Simulation summary

We ran rev-vdW-DF2 on Ti diffusion along the coincidence interface of Ru(0001) with two sheets of graphene (matched at 13:16 surface cells, rotated by 13.9°, graphene strained by -1% and -1%) (remark: the same calculation in r2SCAN missed its lab check; an idealized interface) and found that its activation energy for migration of the Ti–vacancy pair on Ru sites along [2-1-10] is 2.05 eV and its activation energy for migration of the Ti–vacancy pair on Ru sites along [01-10] is 2.05 eV.